Calculated properties

We ran r2SCAN on YZnAs in P-6m2 (remark: doubtful) and found that its Drude plasma energy (mean over directions) is 2.402 eV and its Drude plasma energy (in the basal plane) is 2.429 eV. We ran r2SCAN on ScNb2Ru3 in P4/mmm and found that its Drude plasma energy (mean over directions) is 3.837 eV, its Drude plasma energy (in the basal plane) is 4.378 eV, its Drude plasma energy (along c) is 2.412 eV, its resistivity times mean free path, ρλ (mean over directions) is 14.50 10⁻¹⁶ Ω m², its resistivity times mean free path, ρλ (in the basal plane) is 11.18 10⁻¹⁶ Ω m² and its resistivity times mean free path, ρλ (along c) is 35.71 10⁻¹⁶ Ω m². We ran PBEsol on MgScCu4 in F-43m and found that its Drude plasma energy (mean over directions) is 4.682 eV, its resistivity times mean free path, ρλ (mean over directions) is 11.57 10⁻¹⁶ Ω m², its Poisson's ratio (Hill average) is 0.286, its longitudinal speed of sound in a polycrystal is 5.513 km/s, its transverse speed of sound in a polycrystal is 3.020 km/s and its elastic Debye temperature is 415.2 K. When HfNi2P2 in P-3m1 is calculated with r²SCAN+rVV10, the Drude plasma energy (mean over directions) is 5.438 eV, the Drude plasma energy (in the basal plane) is 5.288 eV, the Drude plasma energy (along c) is 5.724 eV, the resistivity times mean free path, ρλ (mean over directions) is 8.067 10⁻¹⁶ Ω m², the resistivity times mean free path, ρλ (in the basal plane) is 8.469 10⁻¹⁶ Ω m² and the resistivity times mean free path, ρλ (along c) is 7.367 10⁻¹⁶ Ω m². We ran PBEsol on YHfNb2Ge2 in P4mm and found that its Drude plasma energy (mean over directions) is 3.675 eV, its Drude plasma energy (in the basal plane) is 3.814 eV, its Drude plasma energy (along c) is 3.380 eV, its resistivity times mean free path, ρλ (mean over directions) is 14.97 10⁻¹⁶ Ω m², its resistivity times mean free path, ρλ (in the basal plane) is 13.66 10⁻¹⁶ Ω m² and its resistivity times mean free path, ρλ (along c) is 18.50 10⁻¹⁶ Ω m². When Cd3Sn in P4/mmm (on the lattice of In3Sn) is calculated with r2SCAN, the Drude plasma energy (mean over directions) is 8.813 eV, the Drude plasma energy (in the basal plane) is 8.807 eV, the Drude plasma energy (along c) is 8.825 eV, the resistivity times mean free path, ρλ (mean over directions) is 8.522 10⁻¹⁶ Ω m², the resistivity times mean free path, ρλ (in the basal plane) is 8.521 10⁻¹⁶ Ω m² and the resistivity times mean free path, ρλ (along c) is 8.524 10⁻¹⁶ Ω m². When ZrCu4Al in F-43m is calculated with PBEsol, the Drude plasma energy (mean over directions) is 3.825 eV, the resistivity times mean free path, ρλ (mean over directions) is 12.87 10⁻¹⁶ Ω m², the Poisson's ratio (Hill average) is 0.354, the longitudinal speed of sound in a polycrystal is 5.336 km/s, the transverse speed of sound in a polycrystal is 2.536 km/s and the elastic Debye temperature is 356.1 K. We ran r2SCAN on SrZn3Si in I4mm and found that its Drude plasma energy (mean over directions) is 5.410 eV, its Drude plasma energy (in the basal plane) is 5.329 eV, its Drude plasma energy (along c) is 5.569 eV, its resistivity times mean free path, ρλ (mean over directions) is 14.84 10⁻¹⁶ Ω m², its resistivity times mean free path, ρλ (in the basal plane) is 15.16 10⁻¹⁶ Ω m² and its resistivity times mean free path, ρλ (along c) is 14.22 10⁻¹⁶ Ω m². We ran r2SCAN on MoAl2 in Cmcm (remark: doubtful) and found that its Drude plasma energy (mean over directions) is 1.937 eV and its resistivity times mean free path, ρλ (mean over directions) is 37.28 10⁻¹⁶ Ω m². When Ta2C in R-3m is calculated with PBEsol (remark: doubtful), the Drude plasma energy (mean over directions) is 4.381 eV, the Drude plasma energy (along c) is 4.577 eV and the resistivity times mean free path, ρλ (along c) is 9.849 10⁻¹⁶ Ω m². We ran r2SCAN on Hf3CN in R3m and found that its Drude plasma energy (mean over directions) is 3.267 eV, its Drude plasma energy (in the basal plane) is 3.283 eV, its Drude plasma energy (along c) is 3.234 eV, its resistivity times mean free path, ρλ (mean over directions) is 16.46 10⁻¹⁶ Ω m², its resistivity times mean free path, ρλ (in the basal plane) is 16.47 10⁻¹⁶ Ω m² and its resistivity times mean free path, ρλ (along c) is 16.45 10⁻¹⁶ Ω m². We ran r2SCAN on La2Al3Ge in Pmm2 and found that its Drude plasma energy (mean over directions) is 3.180 eV and its resistivity times mean free path, ρλ (mean over directions) is 25.19 10⁻¹⁶ Ω m². When Ga2NAs in R3m (at 12 GPa) is calculated with PBEsol (remark: doubtful), the Drude plasma energy (mean over directions) is 2.952 eV and the Drude plasma energy (in the basal plane) is 3.266 eV. When CaAu5 in F-43m (on the lattice of SrAu5) is calculated with PBEsol, the Drude plasma energy (mean over directions) is 4.389 eV and the resistivity times mean free path, ρλ (mean over directions) is 19.99 10⁻¹⁶ Ω m². When Pt2Au in Fd-3m is calculated with r2SCAN, the Drude plasma energy (mean over directions) is 5.729 eV and the resistivity times mean free path, ρλ (mean over directions) is 10.54 10⁻¹⁶ Ω m². We ran PBEsol on Ti3Si in Pm-3m and found that its Drude plasma energy (mean over directions) is 3.743 eV and its resistivity times mean free path, ρλ (mean over directions) is 10.72 10⁻¹⁶ Ω m².